First-principles data

With optB88-vdW//rev-vdW-DF2, we obtain for MoNF* + H* → MoN* + HF* on the Mo/N-terminated β-Mo$_{2}$N(001) surface (remark: the same calculation in rev-vdW-DF2 missed its lab check; the saddle is only one stage's, and another may be higher; DFT didn't follow the whole path) an activation energy E$_{a}$ (reference: reactants adsorbed separately) of 2.15 eV.
Calculations on hydrolysis of the Si–N bond in the silicon nitride cluster model Si(NH$_{2}$)$_{2}$F-N(SiH$_{3}$)$_{2}$ by water in aqueous solution (associative route in pure H₂O, 3 explicit waters in addition to the reactants) with ωB97M-V/C-PCM//B3LYP-D4 (remark: this method missed its lab check; probably overstates the barrier, as another protonated group would leave first; ωB97M-V's Si-N barriers are far below those from measured etch rates) yield a maximum Gibbs energy rise from the reactants or any minimum to a later transition state at 25 °C of 73.2 kJ/mol and a decadic logarithm of the Eyring–Polanyi rate per bond in s⁻¹ at 25 °C in neat water of 0.0.
Calculations on BO* → B* + O* on Si-terminated CoSi$_{2}$(111) with rev-vdW-DF2 (remark: not checked against measurements) yield a reaction energy relative to isolated adsorbed species, without coadsorbate interactions of 1.57 eV.
Calculations on ZrO$_{2}$:Nd (Pca2₁, 12.5% cation-site substitution, 3.12% of O sites vacant for charge balance) (unstressed, disorder represented by a single Zr$_{28}$Nd$_{4}$O$_{62}$ quasirandom cell) with r²SCAN+rVV10 (remark: the polar phase is strongly distorted) yield a one third of the trace of the static dielectric tensor at fixed strain of 30.4, a low-frequency dielectric constant along [100], the long axis, at constant strain of 23.2, a static dielectric constant along b at fixed strain of 30.6 and a static relative permittivity ε$_{r}$ along the polar c-axis at constant strain of 37.5.
With DFT-r2SCAN, we obtain for an O atom (bonded to 2 Ga and 1 Zn; 3.20 Å from the defect) at an O vacancy (charge 0; the missing O was bonded to 1 Ga and 2 Zn; nearest metals Ga at 1.4 Å, Zn at 1.8 Å, Zn at 1.9 Å, Ga at 2.9 Å and Ga at 3.0 Å) in amorphous InGaZnO4 (cooled at 3 K/ps) (remark: such values missed their lab check; a learned potential made the glass; the sign means little, as η is near 1) a C_Q(¹⁷O) of 5.07 MHz and an EFG tensor asymmetry of 0.92.
With DFT-r2SCAN, we obtain for Mo at the coincidence interface of Ru(0001) with Ta-terminated WC-type TaN(0001) (one solute atom per 1.01 nm², matched at 16:13 surface cells, rotated by 13.9°, TaN strained by 2.2% and 2.2%) (remark: this method missed its lab check; an idealized interface, with no sites tried inside the TaN; the host has moments that may be an artifact; the conductor would break within itself first) a free-surface minus interface segregation energy per solute atom (Rice-Wang, negative = embrittling), with the solute on the TaN fracture surface of 0.98 eV and a change in work of separation per unit area, solute on the TaN fracture surface of 0.15 J m-2.
With r²SCAN-D4//ωB97X-D3(BJ), we obtain for H atom elimination from H$_{2}$O upon gas-phase electron capture to leave the OH⁻ anion (remark: not checked against measurements) a minimum energy thermochemically required for the reaction at 0 K of 3.25 eV.
Calculations on the reaction H* + H* → H2(g) (recombinative desorption) at the two atoms of one dimer (Ge-H and Sn-H) on otherwise Cl-passivated Ge(001)-2×1 surface (2.56 nm² surface cell) with rev-vdW-DF2//r²SCAN+rVV10 (remark: not checked against measurements; the surface rearranged as it relaxed) yield a reaction energy to the separated products of 0.51 eV, a surface reaction energy excluding product desorption of 0.41 eV and an energy of desorption of the gaseous product of 0.11 eV.
Calculations on Al$_{4}$NiY [Cmcm] (relaxed using the r2SCAN functional, a the shortest axis and b the longest) with HSE06 + Boltzmann transport with a constant mean free path (remark: the same calculation in r2SCAN missed its lab check; so anisotropic that a polycrystal's value can lie far from the mean) yield a Hall carrier density at 295 K from the absolute value of the average Hall coefficient of 3.30 ×10²² cm⁻³ and a μ$_{H}$(295 K) per nm of mean free path of 1.15 cm²/(V s).
With r²SCAN-D4//ωB97X-D3(BJ), we obtain for gaseous CuCp(NCMe) (name: (acetonitrile)(cyclopentadienyl)copper) (remark: not checked against measurements) a vertical ionization energy of 6.68 eV, an AIE of 6.59 eV, an adiabatic electron affinity (rearranged anion) of 0.18 eV and a VDE of the rearranged anion of 1.20 eV.
Calculations on the gas-phase reaction WCl5(NH2) → WCl5 + NH2 with r²SCAN-D4//PBE0-D3(BJ) (remark: not checked against measurements; spin-orbit coupling is treated only roughly) yield an enthalpy of bond dissociation at 298 K of 233.5 kJ/mol.
Calculations on gaseous SiClBr (name: bromochlorosilylene) with CCSD(T)//ωB97X-D3(BJ) yield a vertical ionization energy of 9.87 eV and an AIE of 9.43 eV.
Calculations on the reaction Zn* + 2 H(Me2amd)(g) → Zn vacancy holding 2 H + Zn(Me2amd)2(g) (Me2amd = N,N'-dimethylacetamidinate) at a top Zn atom (originally bonded to 3 O) on clean (10-10) facet of wurtzite-structure ZnO (1.34 nm² surface cell) with HSE06-D3(BJ)//r²SCAN+rVV10 (remark: r2SCAN+rVV10 missed its lab check on which materials etch) yield an energy change of the overall reaction per etched atom of 0.15 eV.
Calculations on a single antimony atom substituted into the tungsten lattice 4.6 Å beneath the (100) face with rev-vdW-DF2 yield a signed vertical distance of Sb above the clean slab's top atoms of -4.62 angstrom, a Sb displacement from the ideal lattice site of 0.03 angstrom, a distance between Sb and the closest W atom of 2.79 angstrom, a QTAIM charge of Sb of -0.21 e and a maximum host-atom displacement of 0.08 angstrom.
With ωB97M-V/SMD//B3LYP-D4, we obtain for the first transition state in the aqueous cleavage of the Hf-O bond of Hf(OH)3-OZr(OH)3 (a cluster model of doped or mixed HfO2) by H3PO4 (3 further explicit waters, etchant at 1 mol/L, a path on which the metal first binds the new group; at this point: Hf-O forms) a Wiberg index of the scissile Hf–O bond to the leaving group of 0.94, a partial charge on the central Hf from IAO population analysis of 1.80 e, an IAO atomic charge on the departing O atom of -0.83 e and a WBI(Hf–O, forming) of 0.06.
With r²SCAN+rVV10, we obtain for benzene adsorbed on fluorinated α-Al2O3(0001), with 15.3 bridging F per nm² (molecular adsorption, coverage 0.73 nm⁻²) a deformation energy of the surface of 0.01 eV, an adsorbate distortion energy of 0.00 eV, an interaction energy between the distorted adsorbate and distorted surface of -0.39 eV and a nonlocal dispersion contribution to the adsorption energy of -0.29 eV.
With scalar-relativistic r²SCAN, we obtain for the isolated neutral Te–I diatomic system (lowest electronic state found, unrestricted calculation) (remark: spin-contaminated, so the true ground state's may differ) a N$_{α}$ − N$_{β}$ at R = 0.9 Å of 1.
With r²SCAN+rVV10, we obtain for the reaction HfCp2Cl2 → Hf(C5H5)2Cl* + Cl* (HfCp2Cl2 = dichlorobis(cyclopentadienyl)hafnium) on amorphous WO$_{3}$ with 4.1 OH/nm² (model of the native oxide on W) (1.46 nm² supercell) (remark: one patch of a glass that a learned potential made) a Hf–O separation at the saddle point for the bond that forms of 2.14 angstrom, a Cl–W separation at the saddle point for the bond that forms of 2.50 angstrom, a Hf–Cl separation at the saddle point for the bond that breaks of 3.05 angstrom and a lower bound on ν$_{imag}$ of the transition state of 51 1/cm.
With ωB97M-V//ωB97X-D3(BJ), we obtain for the gas-phase dissociative electron attachment e⁻ + i-C3F7I → CF3CFICF2 + F⁻ (parent molecule: heptafluoro-2-iodopropane) (remark: not checked against measurements) a minimum energy thermochemically required for the reaction at 0 K of 1.87 eV.
Calculations on the aqueous cleavage of the Si-B bond of SiH2(OH)-BH3⁻ (a cluster model of boron-doped silicon) by HF2⁻ (3 further explicit waters, etchant at 1 mol/L, direct path with no adduct) with ωB97M-V/SMD//B3LYP-D4 (remark: this method missed its lab check; continuum solvation is poor at so high a charge) yield a gas-phase electronic term ΔE‡_gas of the Gibbs energy of activation at 25 °C of 288.8 kJ/mol, an implicit solvation term in ΔG‡ (25 °C) of -232.2 kJ/mol, a zero-point component ΔE$_{ZPE}$ of the Gibbs activation energy at 25 °C of 11.3 kJ/mol, a ΔH‡_thermal (25 °C, excl. ZPE) of -2.4 kJ/mol and an entropy correction (-TΔS) to the Gibbs activation energy at 25 °C of 51.7 kJ/mol.
With r²SCAN+rVV10 on rescaled r²SCAN geometries, we obtain for migration of the F interstitial in titanium trialuminide [I4/mmm] (remark: not checked against measurements) a migration barrier for 3D diffusion without ZPE correction of 0.69 eV and an energy barrier to diffusion in 3D with zero-point vibrational energy from r2SCAN of 0.68 eV.
Calculations on a Si atom (bonded to 1 H at 1.55 Å, 2 O at 1.71 to 1.73 Å and 2 Si at 2.36 to 2.43 Å; bonded to the added H; 0.3 Å into the Si from the Si/SiO2 interface at the channel's upper face) at interstitial H (charge -1; 0.4 Å into the Si from the Si/SiO2 interface at the channel's upper face) in a stack of HfO$_{2}$/SiO$_{2}$ gate stack on Si(001) with DFT-HSE06 (remark: one small model of the interface) yield a ground-state Si partial charge from intrinsic atomic orbitals of 0.92 e.
With RPBE ΔSCF on r²SCAN+rVV10 geometries, we obtain for a C atom (bonded to 2 H, C and Al) of intact adsorbed AlEt3 on pristine iridium (111) substrate (coverage 0.98 × 10¹⁴ cm⁻²) (remark: not checked against measurements; partly dissociated, with a bond stretched by over 18%) a core-level C 1s binding-energy shift (relative to C bonded to 2 H, C and Al in gaseous AlEt3, after adding the adsorbate-free surface's work function) of -0.57 eV.
With scalar-relativistic r²SCAN, we obtain for the isolated neutral Na–Ca diatomic system (best candidate found for the electronic ground state) an energy of the next electron configuration found above the lowest at 0.4 Å separation of 0.51 eV, an energy of the next electron configuration found above the lowest at 0.5 Å separation of 1 eV, an energy of the next electron configuration found above the lowest at 0.6 Å separation of 0.80 eV, an energy of the next electron configuration found above the lowest at 0.7 Å separation of 0.16 eV, an energy of the next electron configuration found above the lowest at 0.8 Å separation of 0.51 eV and an energy of the next electron configuration found above the lowest at 0.9 Å separation of 0.71 eV.